Simulation summary

[PBEsol on HSE06 geometries] h-BN [P63/mmc], C on B's site, at the measured lattice, charge 0, spin 1/2, about C3v symmetry, nucleus: B with 3 N at 1.44 to 1.45 Å, 2.49 Å from the atom with the most spin, mean of 6 alike: isotropic hyperfine parameter a for ¹¹B = 1.23 MHz, b(¹¹B) (A∥ = a + 2b) = 2.05 MHz, boron-11 quadrupole coupling constant (QCC) = 3.16 MHz, spin-up minus spin-down electron count in the atom's Voronoi cell = 0.035 electrons
[r2SCAN on HSE06 geometries] Si (silicon), complex formed by an interstitial Mn atom and substitutional B (Mn_i–B_Si), charge +1, spin 5/2, about C3v symmetry, nucleus: B with 4 Si at 2.09 to 2.18 Å and 1 Mn at 2.21 Å, part of the defect, 2.21 Å from the atom with the most spin (remark: in a test radical the isotropic part was over 25% off the all-electron value): isotropic hyperfine parameter a for ¹¹B = -3.93 MHz, b(¹¹B) (A∥ = a + 2b) = 0.67 MHz